| Compound | System | Theory | Remark | Result |
|---|---|---|---|---|
| octafluorocyclobutane adsorbed on bare Ti(0001) | intact molecule, surface coverage 0.84 nm^-2 | r2SCAN+rVV10 | this method missed its lab check; the slab's magnetism is unchecked; the slab's magnetism is probably much exaggerated; at best metastable, as a reacted form is lower in r2SCAN+rVV10 | E$_{ads}$ (negative for stable adsorption) -0.31 eV |
| CH2CHCO adsorbed on Co(0001) | - | RPBE//rev-vdW-DF2 | the same calculation in rev-vdW-DF2 missed its lab check | E$_f$ [CH$_4$(g)/H$_2$O(g)/H$_2$(g) reference] 4.72 eV |
| V_O in amorphous In-Ga-Zn-O (In:Ga:Zn = 2:3:1 at. ratio) | 174-atom supercell, sample 5 | r2SCAN + transition-state theory | a learned potential made the glass; not checked against measurements | effective activation energy of defect diffusion, charge state +2, 100 to 400 °C 1.32 eV; lg(D$_0$ / cm² s⁻¹), charge state +2, Arrhenius fit over 100–400 °C -2.1 |
| bare NiAl(110) | MoCl5 adsorbed on a full inhibitor layer of aniline (bound by aniline → C6H6N* + ½ H2; 4.3 per nm²), 0.92 nm² cell, gas at 10 Pa | transition-state theory on rev-vdW-DF2//r2SCAN+rVV10 | not checked against measurements; the adsorbed precursor is ionized, so this holds only at about one per cell; with estimated vibrations | log10 of the equilibrium fractional coverage by the intact molecule at 400 °C, ignoring reactions -8.2 |
| amorphous sp²-bonded BN | reaction B-N + H2 → B-H + H-N of one molecule with one B-N bond, at one 1.44 Å bond picked as typical, with the attacked B bonded to 3 N, and the leaving N to 3 B at angles of 110° and 119° to the bond | PBE0-D3(BJ) on r2SCAN+rVV10 geometries | not checked against measurements; the glass is a bond-switching model | relative energy ΔE of the reactant complex (free gas + empty glass = 0) -0.08 eV |
| wurtzite Al0.67Sc0.33N with Mg on 4.17% of the cation sites and Hf on 4.17% of the cation sites | stress-free, one quasi-random Al28Sc16Hf2Mg2N48 cell, single domain | PBEsol | not checked against measurements | elastic constant C$_{11}$ 282 GPa; elastic constant C$_{12}$ 148 GPa; elastic constant C$_{13}$ 134 GPa; elastic constant C$_{33}$ 160 GPa; elastic constant C$_{44}$ 96 GPa |
| Ir(acac)(CO)$_2$ + BH$_3$ → IrH(CO)$_2$ + BH$_2$OC(CH$_3$)(CHC(CH$_3$)(O)) (ligand exchange, gas phase) | acac: acetylacetonate | PBE0-D3(BJ)//ωB97X-D3(BJ) | not checked against measurements | TS enthalpy at 298 K relative to separated reactants (singlet pathway, step 1 of 2) -27.0 kJ/mol |
| Cl on O's site in amorphous In-Ga-Zn oxide (In:Ga:Zn = 10:1:1) | at an O site originally bonded to In at 2.08 Å, Zn at 2.09 Å, In at 2.11 Å, In at 2.52 Å, Fermi level at the conduction band minimum, against ½Cl2 and ½O2 | HSE06 (relaxed in HSE06) | a learned potential made the glass; not checked against measurements; one site in one model; may include the glass's own relaxation | formation energy of the defect in the +1 charge state 0.85 eV |
| bare Cu(111) as against amorphous Ta$_2$O$_5$ with 4.7 × 10¹⁴ OH/cm² | initial uptake of HfCl4 after the inhibitor butylphosphonic acid (100 Pa; a layer with a one-molecule gap in each cell wherever it stays), P$_{prec}$ = 10 Pa | transition-state theory on rev-vdW-DF2//r2SCAN+rVV10 (no better than guessing on published processes) | this method missed its lab check on sticking probabilities; first steps on ideal surfaces, not a film's selectivity; one patch of a glass that a learned potential made; the slab has a lower form; this approach missed its lab check on selectivity; uptake on Cu(111) is rough; uptake on Ta2O5 is rough | log10 uptake rate on Cu(111) minus log10 uptake rate on Ta$_2$O$_5$ at 150 °C -13.9; log10 uptake rate on Cu(111) minus log10 uptake rate on Ta$_2$O$_5$ at 250 °C -12.1; log10 uptake rate on Cu(111) minus log10 uptake rate on Ta$_2$O$_5$ at 350 °C -10.8 |
| amorphous SiO$_2$ surface bearing 4.1 OH groups per nm² | reaction C2H5O* + H2 → EtOH + H* at a full inhibitor layer of ethanol (bound by EtOH + OH* → C2H5O* + H2O; 3.4 per nm²), 1.45 nm² supercell, gas pressure 10 Pa | transition-state theory on r2SCAN+rVV10 | this method missed its lab check on layers' densities and losses; one patch of a glass that a learned potential made; the saddle covers only part of the step; the slab has a lower form | log10 of the net turnover frequency in s⁻¹ at 150 °C, neglecting competing reactions -23.4; log10 of the net turnover frequency in s⁻¹ at 250 °C, neglecting competing reactions -18.4; log10 of the net turnover frequency in s⁻¹ at 350 °C, neglecting competing reactions -15.0; log10 of the net turnover frequency in s⁻¹ at 450 °C, neglecting competing reactions -12.5 |
| reaction AlH(Cp)* → Al(Cp)* + H* on Al/Sc-terminated Al3Sc(111) | - | rev-vdW-DF2 | this method missed its lab check | barrier height from the adsorbed reactant to the transition state 0.23 eV |
| gaseous PhNMe2⁺ | doublet, cation of: N,N-dimethylaniline | ωB97X-D3(BJ) | - | shortest bond distance r(C–H) 1.090 Å; longest C–H bond length 1.100 Å; shortest bond distance r(N–C) 1.346 Å; longest N–C bond length 1.468 Å; shortest distance between two bonded carbon atoms 1.378 Å; longest bond distance R(C–C) 1.436 Å |
| AlN(10-10), with one OH on each top Al and one H on each top N, after replacing 6.5 OH per nm² by Cl | reaction OH(surface) + HCl(g) → Cl(surface) + H2O(g), cell area 0.93 nm² | RPBE//r2SCAN+rVV10 | not checked against measurements; the starting surface has a lower form | ΔE$_r$ averaged over coverage from 0 to this value 0.04 eV; average ΔE of reaction over the coverage range from 4.3 per nm² to the present coverage 0.18 eV |
| H$_3$PO$_4$-mediated Si–O bond hydrolysis in Si(OH)F$_2$–OSi(OH)$_3$ (SiO$_2$ cluster model) in water | explicit solvation by 3 further H2O, 1 mol dm⁻³ etchant, by an associative mechanism | ωB97M-V/C-PCM//B3LYP-D4 | this method missed its lab check | Gibbs free energy of the reactant complex relative to the separated reactants at 25 °C 11.8 kJ/mol; first transition-state free energy referenced to the reactants at infinite separation (silicon–oxygen bond formation, 25 °C) 30.7 kJ/mol; ΔG of the first intermediate (adduct) vs. separated reactants at 25 °C 15.4 kJ/mol; Gibbs energy ΔG of transition state 2 (transfer of hydrogen) relative to the infinitely separated reactants at 25 °C 39.6 kJ/mol; ΔG(separated reactants → adduct Int2) at 25 °C 39.9 kJ/mol; free energy of adduct intermediate IM3 with respect to the isolated reactants at 25 °C 56.9 kJ/mol |
| P42/nmc-phase HfO$_2$ whose cation sites are 6.25% Gd and whose O sites are 1.56% vacant, the vacancies compensating the dopant | zero stress, one Hf$_{30}$Gd$_2$O$_{63}$ special quasirandom structure (SQS) | r2SCAN+rVV10 | - | effective coordination number around Gd 7.8; average first-shell bond length of Gd 2.342 Å; effective coordination number around Hf 6.7; average first-shell bond length of Hf 2.141 Å; effective coordination number around O 3.4; average first-shell bond length of O 2.151 Å |
| amorphous InZnO_x (In/Zn = 1/1) | O atom (bonded to 2 In and 1 Zn; 2.69 Å from the defect) at an O vacancy holding one H (charge +1; as H on metal; the missing O was bonded to 2 In and 1 Zn; nearest metals Zn at 1.9 Å, In at 1.9 Å, In at 2.1 Å, Zn at 3.4 Å and Zn at 3.5 Å) | HSE06 on r2SCAN geometries | such values missed their lab check; a learned potential made the glass | oxygen-17 quadrupolar coupling C_Q 4.65 MHz |
| wurtzite AlN with 4.17% Ca and 4.17% Ge on the cation sublattice | zero stress, one Al$_{44}$Ca$_2$Ge$_2$N$_{48}$ special quasirandom structure (SQS) | PBEsol | - | clamped static relative permittivity perpendicular to the c axis 8.56; static k value along c at fixed strain 10.15 |
| single Mo adatom at a close-packed step on Mo(110) with 50% Bi in the edge row, at every other site | - | RPBE | the same calculation in r2SCAN+rVV10 missed its lab check on barriers; the adatom is metastable, as it's lower once it enters or rearranges the surface; the added element's arrangement is assumed | terrace hopping barrier, upper terrace 0.525 eV; step-edge diffusion barrier (hopping along the step's foot) 0.721 eV; E$_a$ for step descent by hopping (initial state at the upper step edge) 2.087 eV; ΔE$_{ES}$ for the hopping mechanism, E$_{TS}$(descent) − E$_{TS}$(terrace) 2.476 eV; step-down diffusion barrier via atomic exchange, relative to the upper-edge site 0.341 eV; ES barrier for descent by exchange, E$_{saddle}$(step) − E$_{saddle}$(terrace) 0.731 eV |
| diamond cubic silicon | bromine substitutional, +1 charge state, excluding phonon scattering by free carriers | PBEsol (partly with r2SCAN force constants) + T-matrix and Boltzmann transport | the same calculation in r2SCAN missed its lab check on dopants that give free carriers; rough, as it's largely extrapolated to long waves; rough, as its electronic state depends on the k-points | lattice part of the thermal conductivity at room temperature with 1 × 10²¹ defects per cm³ 18.3 W/(m K) |
| InGaZnO$_4$ in the amorphous state | Zn atom (neighbours O at 1.93, 1.97, 2.13 and 2.26 Å; nearest metal Ga at 2.73 Å; 1.88 Å from the defect) at an O vacancy (charge +1; the missing O was bonded to 1 In, 1 Ga and 1 Zn; nearest metals Zn at 1.9 Å, Ga at 2.0 Å, In at 2.6 Å, Ga at 2.6 Å and In at 2.9 Å) | HSE06 on r2SCAN geometries | a learned potential made the glass; it may ionize in a larger cell; this form is never the stable one in HSE06 | s-projected atomic spin population (PAW sphere) 0.020 electrons; atomic p spin population (PAW sphere) 0.028 electrons; l = 2 spin population in the atom's PAW augmentation sphere 0.015 electrons |
| an isolated pair of neutral Zn and As atoms | lowest electronic state found, classical scattering by the repulsive part of the potential, by centre-of-mass energy | scalar-relativistic MP2 | not checked against measurements | MTCS at 100 eV 3.65 Å²; MTCS at 300 eV 2.33 Å² |
| Ru(0001) slab with an ordered (2×2) overlayer of O adatoms in threefold hcp positions (¼ monolayer) | surface Ru atom (bonded to 9 Ru, and to Cl of the adsorbate; 1.2 Å below the adsorbate-free surface's top heavy atom; one of 2 alike) beside intact adsorbed ZrCl4, 0.99 nm⁻² coverage | PBEsol ΔSCF on r2SCAN+rVV10 geometries | its lab check passed, but had no case like this | Ru 3d5/2 binding energy (referenced to the Fermi level, calibrated to one measured line) 279.74 eV; ΔBE(Ru 3d5/2) vs. the substrate peak -0.25 eV |
| Si substituting for Ti at the coincidence interface of C54 TiSi2(001) with Ru(0001) | one antisite atom per 0.79 nm², matched at 1:3 surface cells, rotated by 29.9°, Ru strained by 2% and 1.4%, with a the shortest axis and c the longest | RPBE | not checked against measurements; an idealized interface, with no sites tried inside the Ru | ΔE$_{seg}$ for the lowest-energy segregation site, bulk TiSi$_2$ substitutional reference (negative = attractive) -2.42 eV |
| Ni(100) + 8.3 S/nm² (adsorbed on the bare surface) | reaction H2S(g) → S(surface) + H2(g), cell area 0.96 nm² | rev-vdW-DF2//r2SCAN+rVV10 | r2SCAN+rVV10 missed its lab check; its electronic state is in doubt | ΔE$_r$ averaged over coverage from 0 to this value -2.37 eV |